Calculated properties

At the HISS level, N on O's site in HfZrO4 (Pc) (on the O site with 2 Hf + 1 Zr neighbours at a mean 2.11 Å, net spin 1 μB at charge +2 and 0 μB at charge +1, in a metastable form at charge +1) (remark: the host also self-traps holes; such barriers missed their lab check, and real ones can be far lower) shows a ΔE_b for hole capture, q = +1 (classical, from potential energy curves along the configuration coordinate) of 0.40 eV and a Marcus activation energy for hole capture by the defect in charge state +1 of 0.41 eV.